- skutterudite LaRu$_{4}$Sb$_{12}$: r²SCAN lattice parameter along the a axis 9.337 Å; vs observed: a = 9.278 Å (filled skutterudite, high-pressure synthesis)
- reaction PtBr(g) + e⁻ → Pt⁺(g) + Br⁻(g) + e⁻: ωB97M-V//ωB97X-D3(BJ) (remark: not checked against measurements) thermochemical threshold E$_{th}$(0 K) 8.33 eV
- the gas-phase ion-pair formation e⁻ + TaF2Cl3 → TaF2Cl2⁺ + Cl⁻ + e⁻: B2GP-PLYP-D3(BJ)//ωB97X-D3(BJ) (remark: not checked against measurements) thermochemical threshold E$_{th}$(0 K) 7.87 eV
- Σ21 (111) twist grain boundary in fcc Ir: r²SCAN (remark: this method missed its lab check) grain boundary energy per unit area 0.913 J m-2, excess volume per area, ΔV/A 0.13 Å